DFT results

Rb3K5Br8 [R-3m, no. 166]
functional: r2SCAN+rVV10
n-type DOS effective mass: 0.38 mₑ
300 K effective density of conduction-band states NC: 5.9e+18 cm⁻³
energy of the next conduction band above the lowest one: 1.07 eV
hole effective mass: 3.1 mₑ
effective hole mass for density of states calculations: 5.6 mₑ
effective valence band density of states (300 K): 3.3e+20 cm⁻³

Sr2InGa3 [Cm, no. 8]
functional: r2SCAN
resistivity–mean free path product along the worst axis: 61.7 ×10⁻¹⁶ Ω m²

YAg2Si2 [I4/mmm, no. 139]
functional: r2SCAN
⟨V_Bader⟩(Y): 16.0 Å³
⟨V_Bader⟩(Ag): 18.9 Å³
⟨V_Bader⟩(Si): 19.0 Å³

PtAuTe4 [C2/m, no. 12]
functional: r2SCAN+rVV10
imaginary part of the dielectric constant due to interband transitions at 3 eV: 8.1
imaginary part of the dielectric constant due to interband transitions at 5 eV: 5.0